Computed values

Calculations on a tetragonal Th₂Co₂In(110) slab [P4/mbm, #127] (nonmagnetic calculation) with r2SCAN meta-GGA yield a work function φ of 3.60 eV. Calculations on a hexagonal MgV₂B₆(30-34) slab [P6₃/mmc, #194] with DFT (PBEsol) yield a surface energy of 3.08 J/m2.